Computed values

* Pd6Si2Ge (space group P-6, No. 174): PW91 (remark: doubtful: it includes the strain energy of another functional's geometry) formation enthalpy -0.6 eV atom⁻¹
* NiHf3Si4 (space group Pm, No. 6): DFT-LDA (remark: doubtful: it includes the strain energy of another functional's geometry) formation enthalpy -0.6 eV atom⁻¹
* PdSeS (space group Pca21): DFT (PBEsol) formation enthalpy -0.3 eV atom⁻¹
* ordered Ge0.5Si0.5O2 (space group P2_1/c, No. 14): MS2 (remark: doubtful: it includes the strain energy of another functional's geometry) formation enthalpy -2.3 eV atom⁻¹
* AlInSe3 (space group R32, No. 155): SCAN (remark: doubtful: it includes the strain energy of another functional's geometry) formation enthalpy -0.7 eV atom⁻¹
* Al4Zr3HfN8 (space group P-3m1, No. 164): DFT (PBE) formation enthalpy -1.2 eV atom⁻¹
* ordered Al0.5Ga0.5As (space group Cm, No. 8): optB88-vdW (remark: doubtful: it includes the strain energy of another functional's geometry) formation enthalpy -0.4 eV atom⁻¹
* SnZrO4 (space group I4_1/a, No. 88): r2SCAN meta-GGA (remark: doubtful: it includes the strain energy of another functional's geometry) formation enthalpy -2.8 eV atom⁻¹